{"compound": "ordered Ta0.5Nb0.5WS4", "space_group": "P1", "system": "substitutional Sc impurity at the W site (site 2 of 2), 1 in 4", "method": "LDA", "remark": "doubtful: it includes the strain energy of another functional's geometry", "energy of substitution [eV]": -0.51}
{"compound": "BiSbSeTe2", "space_group": "R3m", "system": "substitutional S impurity at the Se site, 1 in 7", "method": "rSCAN", "remark": "doubtful: it includes the strain energy of another functional's geometry", "energy of substitution [eV]": 0.05}